GGA-PBEsol predicts that a neutral Au monovacancy (V_Au) (next to 6 Ag and 6 Au) in Au3Ag2 (P4/m, #83) (30-atom cell, Au-rich) has a defect formation energy of 0.99 eV.
r2SCAN+SOC predicts that BaIrRhP2 (I-4m2, #119) (remark: doubtful: it includes the strain energy of another functional's geometry) has an E_form of -1.04 eV/atom.
DFT-LDA predicts that AlGa3S6 (Cm, #8) (remark: doubtful: it includes the strain energy of another functional's geometry) has an E_form of -0.85 eV/atom.
HSE gives W substituting for V (9-fold site) in MgV4O10 (Amm2) (1 in 12) an average DOS within approximately ±0.4 eV of the Fermi level of 0.000 states/eV per atom, a net magnetic moment of the simulation cell (spin only) of 7 μ_B and a highest spin magnetic moment among all atomic sites of 0.775 μ_B.
MACE-MPA-0 (machine-learned potential) gives LaYSc8Ni10 (I4/mmm, #139) a bulk elastic modulus of 99 GPa.
HSE gives a Co substitutional on Ni (Co_Ni) in Na2NiFeF7 weberite (1 in 4) (remark: not the ground state; doubtful) a calculated widest DOS gap near the Fermi level E_F of 2.412 eV.
PET-OMat-S (machine-learned potential) gives a neutral Se-on-Bi antisite (Se_Bi) in BaBiSe3 (P-1, #2) (30-atom cell, from the pure elements) a defect formation energy of 1.59 eV.
HSE gives a neutral P-on-Al antisite (P_Al) in Na3Ca3AlP4 (P6_3mc, #186) (44-atom cell, from the pure elements) (remark: doubtful: it includes the strain energy of another functional's geometry) a defect formation energy of 2.89 eV.
r²SCAN gives HgZn2SSe2(010) (Imm2, #44) (6.1 Å film) a γ_surf of 0.40 J/m^2.
rMGGAC predicts that KLiMgO2 (C2/m, #12) has an effective mass of electrons of 0.48 m_e.
PET-OMAD-S (machine-learned potential) gives Na2CdBrCl3 (Amm2, #38) a bulk elastic modulus of 17 GPa.
HSE gives Ba3Si2GeO9 (R-3m, #166) an average volume per atom of 12.1 Å3/atom.
TASK predicts that the (001) surface of TlCl (Fm-3m) (12.7 Å film) has an IP of 5.94 eV.
r²SCAN predicts that Cd4HgSSe4(100) (Imm2, #44) (4.3 Å film) has a γ_surf of 0.29 J/m^2.
GGA-PBEsol gives a neutral Al-on-Co antisite (Al_Co) (site 1 of 2) in Ti2IrRhCo2Al2 (P-4m2, #115) (32-atom cell, from the pure elements) a defect formation energy of 0.90 eV.
HSE predicts that a Se substitutional on P (Se_P) (site 1 of 6) in InAlP2 (Pm, #6) (1 in 12) (remark: doubtful: it includes the strain energy of another functional's geometry) has an energy of substitution of 0.67 eV.
GGA-PBEsol predicts that a neutral H monovacancy (V_H) in BaHAt (P4/nmm, #129) (24-atom cell) has a net magnetic moment of the simulation cell (spin only) of 1 μ_B and a highest spin magnetic moment among all atomic sites of 0.038 μ_B.
r2SCAN+SOC gives Nb12InSb3 (Pmmm, #47) an average DOS within approximately ±0.4 eV of the Fermi level of 0.922 states/eV per atom.
HSEsol predicts that Ra2LaOsO6(110) (Fm-3m, #225) (12.2 Å film) (remark: not the ground state) has a highest spin magnetic moment among all atomic sites of 1.650 μ_B.
r2SCAN+rVV10 gives a Ni substitutional on Cu (Ni_Cu) (site 4 of 5) in CoCu7 (P2/m, #10) (1 in 28) an average DOS within approximately ±0.4 eV of the Fermi level of 0.429 states/eV per atom, a degree of spin polarisation around E_F of -32.55 %, a net magnetic moment of the simulation cell (spin only) of 7.543 μ_B and a highest spin magnetic moment among all atomic sites of 1.888 μ_B.
OFR2 predicts that HfTi2Co2Li3 (Ama2, #40) (remark: doubtful: it includes the strain energy of another functional's geometry) has a formation energy referenced to the P-62m phases of Hf3Co2Li3 and Ti3Co2Li3 of 14.36 meV/atom.
GGA-PBEsol predicts that the (010) surface of Ta3Mo (Immm) (4.6 Å film) has an average DOS within approximately ±0.2 eV of the Fermi level of 1.196 states/eV per atom.
GW (G0W0 from r2SCAN) predicts that a Se substitutional on Te (Se_Te) (site 3 of 3) in SnGe5S3Te3 (P1, #1) (1 in 12) (remark: doubtful: the step to a band edge, which was taken from another method's bands, may not hold here) has a calculated widest DOS gap near the Fermi level E_F of 0.269 eV and a calculated gap between the highest occupied and lowest unoccupied levels of 0.269 eV.
vdW-DF-cx predicts that the (110) surface of MgHfNiZn (F-43m) (8.9 Å film) (remark: doubtful: it includes the strain energy of another functional's geometry) has a γ_surf of 1.97 J/m^2.